According to r2SCAN+rVV10, a free-standing (-111) film of 5 cation layers cut from monoclinic (P21/c) HfO2 (with 3 H2O taken up on each face per 44 Å² cell) (remark: this method missed its lab check) has a surface energy (mean of both faces, relative to the crystal and free H2O at 0 K) of -0.07 J/m2 and an energy change from the bare film (per H2O taken up, negative if favorable) of -1.426 eV.
At the one-shot HSE06 on r2SCAN+rVV10 orbitals and geometries level, a freestanding Hf0.5Zr0.5O2 membrane with (011) faces and 12 cation layers, derived from the polar oIII polymorph (Pca2_1) (polar axis c, Hf and Zr in alternate planes, with 1 × (F⁻ added on the positive face and O replaced by F on the negative face) per 37 Å² cell) (remark: not checked against measurements) shows a surface energy (mean of both faces, relative to the crystal and free HF and H2O at 0 K) of 0.86 J/m2, an energy relative to the bulk monoclinic (P21/c) phase and free HF and H2O at 0 K of 234.0 meV per cation and an energy of the crystal that it was cut from relative to the bulk monoclinic (P21/c) phase of 66.1 meV per cation.
At the PBEsol on r2SCAN+rVV10 geometries level, an isolated slab with 8 metal-atom layers built from bulk P42/nmc ZrO2 in the (112) orientation (indexed on a 3.6 × 3.6 × 5.2 Å cell, 1×2 cell, bare) (remark: not checked against measurements; it may have no barrier to the lower form; only metastable) shows a surface energy (mean of both faces) of 1.55 J/m2, an energy relative to the bulk monoclinic (P21/c) phase of 527.2 meV per cation and a magnitude of the difference between its faces' vacuum levels of 0.29 eV.
At the r2SCAN on r2SCAN+rVV10 geometries level, an isolated slab of 6 cation layers cleaved from bulk rutile SnO2 (P42/mnm) along the (100) plane (2×1 cell, with 2 × (O replaced by NH) on each face per 30 Å² cell) (remark: not checked against measurements) shows a surface energy (mean of both faces, relative to the crystal and free NH3 and H2O at 0 K) of 1.90 J/m2, an energy relative to the bulk rutile (P42/mnm) phase and free NH3 and H2O at 0 K of 601.7 meV per cation and an energy change from the bare film (per O replaced by NH, taking up NH3 and giving off H2O, negative if favorable) of 0.427 eV.
According to PBEsol on r2SCAN+rVV10 geometries, an unsupported ultrathin film of alpha-phase Ga2O3 (corundum, R-3c) consisting of 6 cation layers parallel to (0001) (indexed on a 5.0 × 5.0 × 13.4 Å cell, with 1 HF taken up on each face per 22 Å² cell) (remark: not checked against measurements) has a surface energy (mean of both faces, relative to the crystal and free HF at 0 K) of 0.12 J/m2, an energy relative to the bulk β (C2/m) phase and free HF at 0 K of 51.7 meV per cation, an energy of the crystal that it was cut from relative to the bulk β (C2/m) phase of 24.7 meV per cation and an energy change from the bare film (per HF taken up, negative if favorable) of -1.331 eV.
According to r2SCAN on r2SCAN+rVV10 geometries, an isolated slab of 6 cation layers cleaved from bulk rutile TiO2 (P42/mnm) along the (100) plane (2×2 cell, with 2 × (O added as a peroxide) on each face per 54 Å² cell) (remark: not checked against measurements) has a surface energy (mean of both faces, relative to the crystal and free O2 at 0 K) of 1.18 J/m2, an energy change from the bare film (per O added as a peroxide, taking up O2, negative if favorable) of 0.432 eV and a magnitude of the difference between its faces' vacuum levels of 0.02 eV.
According to r2SCAN+rVV10, an unsupported ultrathin film of alpha-phase Al2O3 (corundum, R-3c) consisting of 5 cation layers parallel to (0001) (indexed on a 4.8 × 4.8 × 13.0 Å cell, bare) (remark: not checked against measurements) has a surface energy (mean of both faces) of 2.15 J/m2, an energy relative to the bulk α (corundum, R-3c) phase of 525.0 meV per cation and a magnitude of the difference between its faces' vacuum levels of 0.01 eV.
At the RPBE//rev-vdW-DF2 level, the (101) face of orthorhombic PtSi in Pnma, #62 (outer planes as cut: Si/Si/Si/Pt at depths of 0.0/0.8/1.5/1.6 Å, axes: 5.7 × 3.6 × 6.0 Å) (remark: not checked against measurements) shows a surface energy (at mid-range chemical potentials) of 1.34 J/m2.
At the RPBE//rev-vdW-DF2 level, the (10-10) face of hexagonal Pd2Si in P-62m, #189 (outer planes as cut: Pd/Si/Pd/Pd at depths of 0.0/0.4/0.7/1.9 Å) (remark: not checked against measurements) shows a surface energy of 1.48 J/m2.
According to LDA on r2SCAN+rVV10 geometries, a freestanding ZnO thin film with (10-10) orientation and 6 cation layers derived from the wurtzite structure (P63mc) (2×1 cell, bare) (remark: not checked against measurements) has a surface energy (mean of both faces) of 1.13 J/m2, an energy relative to the bulk wurtzite (P63mc) phase of 198.1 meV per cation and a magnitude of the difference between its faces' vacuum levels of 0.01 eV.
According to r2SCAN+rVV10, a freestanding AlN thin film with (10-10) orientation and 8 cation layers derived from the wurtzite structure (P63mc) (bare) (remark: not checked against measurements) has a surface energy (mean of both faces) of 2.64 J/m2, an energy relative to the bulk wurtzite (P63mc) phase of 317.9 meV per cation and a magnitude of the difference between its faces' vacuum levels of 0.00 eV.